Simulation summary

| Compound | Space group | Case | Theory | Result |
|---|---|---|---|---|
| chalcostibite-type CuSbSe2 | - | under biaxial strain of -3% in the (010) plane, other dimensions fixed | DFT (PBE) | mean distance to the closest neighbouring atom 2.451 angstrom; min. Cu–1NN distance 2.383 angstrom; longest Cu–X distance (X = first-shell neighbor) 2.409 angstrom |
| orthorhombic TaNbP2 | No. 25 | under +3.6% shear between [001] and [010] | DFT (PBEsol) | mean distance to the closest neighbouring atom 2.478 angstrom; min. P–1NN distance 2.477 angstrom; longest P–X distance (X = first-shell neighbor) 2.571 angstrom |
| monoclinic Hf5Nb2N7 | No. 12 | cell parameters taken from Ti5Nb2N7 | DFT (PBE) | mean distance to the closest neighbouring atom 2.130 angstrom; average distance from the Hf site to its 6 nearest neighbors 2.148 angstrom |
| rhombohedral CoAl | No. 166 | under biaxial strain of +2% in the (0001) plane, other dimensions fixed | DFT (PBEsol) | mean distance to the closest neighbouring atom 2.484 angstrom; min. Al–1NN distance 2.484 angstrom; longest Al–X distance (X = first-shell neighbor) 2.736 angstrom |
| GeTiN2 | R-3m | on the lattice of SnTiN2 | DFT (PBE) | mean distance to the closest neighbouring atom 2.246 angstrom; average distance from the Ge site to its 6 nearest neighbors 2.541 angstrom |
| CoBi2FeO6 | C2/m | on the lattice of TiBi2FeO6 | DFT (PBEsol) | mean distance to the closest neighbouring atom 1.986 angstrom; average distance from the Co site to its 6 nearest neighbors 1.930 angstrom |
| rhombohedral Hf2Ti2N3 | No. 160 | cell parameters taken from Hf2Zr2N3 | DFT (PBEsol) | mean distance to the closest neighbouring atom 2.216 angstrom; average distance from the Ti site to its 6 nearest neighbors 2.241 angstrom |
| rock-salt TlBr | No. 225 | cell parameters taken from TlI | DFT (PBEsol) | mean distance to the closest neighbouring atom 3.436 angstrom; average distance from the Br site to its 6 nearest neighbors 3.436 angstrom |